Calculated properties

formula  case  functional  remark  result
α-cristobalite SiO2 (101) with silanol number α_OH = 4.9 nm⁻² (single silanols)  N atom (in C6H15HfN2; bonded to 2 C and Hf; accepting an H bond from O) of the adsorbed product of the step O-Hf(NEtMe)3* → O-Hf(NEtMe)(NMeCHMe)* + HNEtMe (earlier: Hf(NEtMe)4 binds at O-H and loses NEtMe as HNEtMe), coverage 0.61 per nm²  PBEsol ΔSCF on r2SCAN+rVV10 geometries  its lab check passed, but had no case like this; the product may have lower forms  core-level N 1s binding energy (from the vacuum level of the adsorbate-free surface, calibrated to one measured line) 403.34 eV
monoclinic HfO2(010) between TiN(001) electrodes  N atom (bonded to 5 Ti at 2.03 to 2.11 Å; in the electrode's outer plane) in a stack  PBEsol ΔSCF on r2SCAN geometries  atoms' shifts narrowly missed their lab check; one small model of the interface; the stack has a lower, rebuilt form  core-level N 1s binding energy (from the Fermi level, calibrated to one measured line) 396.86 eV; core-level N 1s binding-energy shift (relative to the mean line inside the electrode) -0.40 eV; initial-state part of the N 1s shift (relative to the mean line inside the electrode) -0.35 eV; final-state (screening) part of the N 1s shift (relative to the mean line inside the electrode) -0.05 eV
β-Si3N4(0001) surface with 6.0 NH2 and 6.0 NH groups per nm²  surface N atom (bonded to 2 H and Si, and to Al of the adsorbate; donating an H bond to N; level with the adsorbate-free surface's top heavy atom) beside intact adsorbed AlEt3, coverage 0.67 per nm²  r2SCAN ΔSCF on r2SCAN+rVV10 geometries  its lab check passed, but had no case like this  core-level N 1s binding energy (from the vacuum level of the adsorbate-free surface, calibrated to one measured line) 402.68 eV; core-level N 1s binding-energy shift (relative to the substrate's own line) 2.26 eV; initial-state part of the N 1s shift (relative to the substrate's own line) 1.56 eV; final-state (screening) part of the N 1s shift (relative to the substrate's own line) 0.70 eV
hydroxylated monoclinic HfO2(-111), with 2.3 terminal OH and 2.3 bridging OH per nm²  N atom (in C6H15HfN2; bonded to 2 C and Hf, and to Hf of the surface; N-C 1.46 to 1.49 Å, N-Hf 2.15 Å, N-surface Hf 2.27 Å) of the adsorbed product of the step O-Hf(NEtMe)3* → O-Hf(NEtMe)(NMeCHMe)* + HNEtMe (earlier: Hf(NEtMe)4 binds at O-H and loses NEtMe as HNEtMe), coverage 0.76 per nm²  r2SCAN ΔSCF on r2SCAN+rVV10 geometries  its lab check passed, but had no case like this; the product may have lower forms  core-level N 1s binding energy (from the vacuum level of the adsorbate-free surface, calibrated to one measured line) 402.72 eV
bare α-Al2O3(0001)  N atom (bonded to N and C) of intact adsorbed benzotriazole, coverage 0.73 per nm²  HSE06 ΔSCF on r2SCAN+rVV10 geometries  its lab check passed, but had no case like this; less sure, as electrons probably drifted into a level that the hole pulls down  core-level N 1s binding energy (from the vacuum level of the adsorbate-free surface, calibrated to one measured line) 405.13 eV
NH2/H-terminated Si(100)-(2×1) (one of each per dimer, all NH2 on the same side of the dimer row)  N atom (in C9H24HfN3; bonded to 2 C and Hf; one of 3 alike) of the adsorbed product of the step N-H* + Hf(NEtMe)4 → N-Hf(NEtMe)3* + HNEtMe, coverage 0.85 per nm²  r2SCAN ΔSCF on r2SCAN+rVV10 geometries  its lab check passed, but had no case like this; the product may have lower forms  core-level N 1s binding energy (from the vacuum level of the adsorbate-free surface, calibrated to one measured line) 401.47 eV
bare CoSi2(111), ending in a Si-Co-Si trilayer  N atom (bonded to 2 C and Ta; N-C 1.45 to 1.46 Å, N-Ta 1.98 Å) of intact adsorbed Ta(NMe2)5, coverage 0.91 per nm²  r2SCAN ΔSCF on r2SCAN+rVV10 geometries  its lab check passed, but had no case like this; at best metastable, as a reacted form is lower; the hole is probably overscreened in this small cell; a charge-transfer final state, so the main line may lie higher  core-level N 1s binding energy (from the Fermi level, calibrated to one measured line) 399.14 eV
bare Ir(111)  N atom (bonded to 2 C and Ta; N-C 1.45 to 1.47 Å, N-Ta 2.06 Å) of intact adsorbed Ta(NMe2)5, coverage 0.98 per nm²  r2SCAN ΔSCF on r2SCAN+rVV10 geometries  its lab check passed, but had no case like this; partly dissociated, with a bond stretched by over 18%  core-level N 1s binding energy (from the Fermi level, calibrated to one measured line) 397.72 eV
clean TiN(100)  surface N atom (bonded to 5 Ti, and to Al of the adsorbate; 0.1 Å above the adsorbate-free surface's top heavy atom) beside intact adsorbed AlMe2Cl, coverage 0.86 per nm²  RPBE ΔSCF on r2SCAN+rVV10 geometries  its lab check passed, but had no case like this  core-level N 1s binding energy (from the Fermi level, calibrated to one measured line) 397.19 eV; core-level N 1s binding-energy shift (relative to the substrate's own line) -0.03 eV
distorted cubic TaN(100) without adsorbates  N atom (in C2H6N; bonded to 2 C, and to Ta of the surface) of reacted SiMe3(NMe2) (split into C3H9Si (on N) and C2H6N (on Ta)), coverage 0.65 per nm²  RPBE ΔSCF on r2SCAN+rVV10 geometries  its lab check passed, but had no case like this; the thin slab distorts; the surface is metastable, as it has a lower form; the slab is probably too thin, so it may be 0.4 eV off; other products may be lower  core-level N 1s binding energy (from the Fermi level, calibrated to one measured line) 398.11 eV; core-level N 1s binding-energy shift (relative to the substrate's own line) -0.34 eV
bare Rh(111)  N atom (in C6H18HfN3; bonded to 2 C and Hf, and to Rh of the surface; one of 2 alike) of the adsorbed product of the step Hf(NMe2)4 → Hf(NMe2)3* + NMe2*, coverage 1.01 per nm²  r2SCAN ΔSCF on r2SCAN+rVV10 geometries  its lab check passed, but had no case like this; the product may have lower forms  core-level N 1s binding energy (from the Fermi level, calibrated to one measured line) 398.48 eV
hydroxylated anatase TiO2(001), with 4.7 terminal OH per nm²  N atom (in C6H18N3Ti; bonded to 2 C and Ti; one of 3 alike) of the adsorbed product of the step O-H* + Ti(NMe2)4 → O-Ti(NMe2)3* + HNMe2, coverage 0.78 per nm²  PBEsol ΔSCF on r2SCAN+rVV10 geometries  its lab check passed, but had no case like this; the real surface's full reconstruction is left out; the product may have lower forms  core-level N 1s binding energy (from the vacuum level of the adsorbate-free surface, calibrated to one measured line) 403.23 eV
bare (111)-oriented copper surface  N atom (bonded to 3 H, and to Cu of the surface) of intact adsorbed NH3, coverage 1.14 per nm²  PBEsol ΔSCF on r2SCAN+rVV10 geometries  -  core-level N 1s binding energy (from the Fermi level, calibrated to one measured line) 399.94 eV
amorphous InGaZnO4 with 6.9 OH per nm²  N atom (in C8H25N4Sn; bonded to 2 C and Sn; one of 2 alike) of reacted Sn(NMe2)4 (turned into C8H25N4Sn (with H from the slab, on Ga and O)), coverage 0.86 per nm²  HSE06 ΔSCF on r2SCAN+rVV10 geometries  its lab check passed, but had no case like this; one small patch, and a learned potential made the glass; the surface is metastable, as it has a lower form; other products may be lower  core-level N 1s binding energy (from the vacuum level of the adsorbate-free surface, calibrated to one measured line) 403.40 eV
amorphous Al2O3 on amorphous InGaZnO4  added N atom (bonded to 3 Al at 1.82 to 2.00 Å and 1 In at 2.16 Å; 2.6 Å into the amorphous Al2O3 from the interface) at an O vacancy with added N (charge -1; 2.6 Å into the amorphous Al2O3 from the interface) in a stack  HSE06 ΔSCF  atoms' shifts narrowly missed their lab check; one small model of the interface; includes a wider rearrangement of the stack  core-level N 1s binding energy (from the valence band maximum of amorphous InGaZnO4, calibrated to one measured line) 393.51 eV
AlN(10-10) with 1 ML of NH2 on Al and 1 ML of H on N (1 ML = one per top-layer atom of that element)  surface N atom (bonded to 2 H and Al, and to Al of the adsorbate; donating an H bond to N; level with the adsorbate-free surface's top heavy atom) beside the adsorbed product of the step N-H* + N-AlMe2* → (N)2AlMe* + CH4 (earlier: AlMe3 monomer binds at N-H and loses Me as CH4), coverage 1.08 per nm²  HSE06 ΔSCF on r2SCAN+rVV10 geometries  its lab check passed, but had no case like this; the product may have lower forms  core-level N 1s binding energy (from the vacuum level of the adsorbate-free surface, calibrated to one measured line) 402.96 eV; core-level N 1s binding-energy shift (relative to the substrate's own line) 2.03 eV